Simulation summary

Experimentally, LiCl (Fm-3m) has a bulk modulus of 31.5 GPa (NaCl type, mean cation polyhedral modulus, equals crystal's by symmetry). GGA-PBE gives rock salt LiCl an incompressibility of 33 GPa.

MACE-MPA-0 (machine-learned potential) gives Hf1 N2 O1 Si1 (Cm, #8) an incompressibility of 96 GPa.

SevenNet-l3i5 (machine-learned potential) predicts that Cu1 In2 Sn2 (C2/c, #15) has an incompressibility of 49 GPa.

LDA gives Cd1 O2 Sn1 (I4mm, #107) an incompressibility of 90 GPa.

MACE-MPA-0 (machine-learned potential) predicts that Mo1 O4 Ta1 (P21/c, #14) (remark: doubtful: it relaxed to a cell whose proportions differ from the given one's by over 8%) has an incompressibility of 219 GPa.

PET-OMat-S (machine-learned potential) predicts that Fe2RuPd2Ni3 (Pmm2) has an incompressibility of 145 GPa.

SevenNet-l3i5 (machine-learned potential) predicts that C1 Si3 Sn4 (P3m1, #156) has an incompressibility of 57 GPa.

SevenNet-l3i5 (machine-learned potential) gives Ca2MgZn3O6 (R3) an incompressibility of 98 GPa.

GGA-PBEsol gives KSn2AsBr2 (P-6m2) an incompressibility of 31 GPa.

GGA-PBE gives Ga2AlAs3 (I-4m2) an incompressibility of 64 GPa.

MACE-MPA-0 (machine-learned potential) gives Pt2 Si1 (Fm-3m, #225) an incompressibility of 192 GPa.

GFN1-xTB (tight binding) gives SnGe9 (Imm2) an incompressibility of 69 GPa.